DFT results

r2SCAN meta-GGA predicts that Ni3Pt8Cu in #164 has a heat of formation of -0.13 eV/atom.